indium vanadium oxide InVO4 (Cmmm, no. 65), keeping the FeVO4 lattice by PBEsol+U => calculated lowest direct band-gap energy E_dir 1.156 eV
Cd5S4Se (Cm, no. 8) by PBE0@PBE => calculated lowest direct band-gap energy E_dir 2.443 eV
SnC3 (P-4m2) by GW (G0W0@PBE) => calculated lowest direct band-gap energy E_dir 1.178 eV
zinc tin oxide ZnSnO2 (P4mm, no. 99) by r²SCAN => calculated lowest direct band-gap energy E_dir 2.093 eV
lead tungsten oxide PbWO5 (Pmm2, no. 25), at p = 8 GPa by LDA (remark: doubtful: the gap is so narrow that the bands may be crossed or inverted) => calculated lowest direct band-gap energy E_dir 0.765 eV
WMoO6 (P21/m), +2% biaxial strain in the (001) plane by PBE0@PBE => calculated lowest direct band-gap energy E_dir 4.603 eV
hafnium zirconium titanium oxide HfZr2TiO8 (P-42m, no. 111), at p = 10 GPa by PBEsol => calculated lowest direct band-gap energy E_dir 3.494 eV
AlGa2PAs2 (Imm2, no. 44), ε_[001] = -1.2%, uniaxial by HSE06@PBE => calculated lowest direct band-gap energy E_dir 1.883 eV
B2Al4PAs5 (Cm, no. 8) by HSE06@PBE => calculated lowest direct band-gap energy E_dir 1.014 eV
ZrGeSi2O8 (C2, no. 5), (100) in-plane biaxial strain of -3% by GLLB-SC => calculated lowest direct band-gap energy E_dir 7.901 eV
sodalite-type MgO by r²SCAN => calculated lowest direct band-gap energy E_dir 3.260 eV [measured: MgO (magnesia, Fm-3m): band gap 7.8 eV]
GaAlAs2 (P-4m2), -1.5% biaxial strain in the (001) plane by PBEsol => calculated lowest direct band-gap energy E_dir 1.130 eV